DFT results

Calculations on KHf₂N₃ in P3̄m1, trigonal with mBEEF yield a formation energy from the elements of -1.56 eV per atom.
With DFT (PBEsol), we obtain for W₃VC₄ in P6̄m2, hexagonal a formation energy from the elements of -0.23 eV per atom.
Calculations on Y₄Rh₃Pd in P4/mmm, tetragonal with DFT-LDA yield a formation energy from the elements of -0.84 eV per atom.
Calculations on PbCd₃SeS₃ in Cm, monoclinic with DFT (PBEsol) yield a formation energy from the elements of -0.52 eV per atom.
Calculations on Na₂CdSbH in P4/mmm, tetragonal with DFT (PBEsol) yield a formation energy from the elements of -0.19 eV per atom.
With r²SCAN-L, we obtain for NbMoAl₁₀ in P312, trigonal a formation energy from the elements of -0.25 eV per atom.
Calculations on Mg₂Pb₃S₅ in R3̄m, rhombohedral with MACE-MPA-0 (machine-learned potential) yield a formation energy from the elements of -0.83 eV per atom.
With vdW-DF2, we obtain for ordered VSe₀.₇₅S₁.₂₅ in Cm, monoclinic (remark: doubtful: it includes the strain energy of another functional's geometry) a formation energy from the elements of -0.97 eV per atom.
Calculations on GaAl₃N₃Sb in Cm, monoclinic with r2SCAN meta-GGA yield a formation energy from the elements of -0.58 eV per atom.
Calculations on SrBi₂O₆ in P3̄1m, trigonal with HSE06 hybrid DFT (remark: doubtful: it includes the strain energy of another functional's geometry) yield a formation energy from the elements of -1.31 eV per atom.
Calculations on arsenic pentasulfide in Fdd2, orthorhombic with HSE06 hybrid DFT (remark: doubtful: it includes the strain energy of another functional's geometry) yield a formation energy from the elements of -0.07 eV per atom. Experiment gives As2S5 (amorphous) a formation enthalpy of -34.76 kcal/mol (298 K).
Calculations on ordered In₀.₅Ga₀.₅Sb in P4̄m2, tetragonal with TPSS (remark: doubtful: it includes the strain energy of another functional's geometry) yield a formation energy from the elements of -0.08 eV per atom.
Calculations on AcCuSeO₆ in P312, trigonal with DFT (PBEsol) (remark: doubtful: two programs disagree under PBEsol) yield a formation energy from the elements of -1.47 eV per atom.
Calculations on Pb₅Se₇ in C2/m, monoclinic with DFT-LDA (remark: doubtful: it includes the strain energy of another functional's geometry) yield a formation energy from the elements of -0.28 eV per atom.
With DFT (PBEsol), we obtain for Sc₂InN₃ in P3̄m1, trigonal a formation energy from the elements of -1.32 eV per atom.
Calculations on Ni7Zn in Fm-3m with OFR2 yield a formation energy from the elements of -0.06 eV per atom.